First-principles data

Si(111) whose top-layer Si atoms each carry one H, etch step (*Si)2SiCl2 + HCl(g) → (*Si)SiCl3 + *SiH (HCl breaking the Si-Si back bond; once the site has reacted with 1 HCl), surface area of 1.15 nm² per cell by r2SCAN+rVV10 (remark: not checked against measurements) => adsorption energy before reaction (negative if bound) -0.21 eV, reaction energy (from the separated reactants to the product) -0.46 eV
α-cristobalite SiO2(101) with 4.9 single silanols per nm², etch step (*O)SiF3 + CHF3(g) → *OCHF2 + SiF4(g) (CHF3 breaking the last Si-O back bond; once the site has reacted with 2 HF), 1.63 nm² cell by RPBE//r2SCAN+rVV10 (remark: not checked against measurements) => adsorption energy before reaction (negative if bound) 0.05 eV, reaction energy (from the separated reactants to the separated products) -0.11 eV, reaction energy (from the separated reactants to the separated products, at the best site found) -0.18 eV, reaction energy (from the separated reactants to the adsorbed products, before desorption) 0.17 eV, desorption energy of the gaseous product -0.28 eV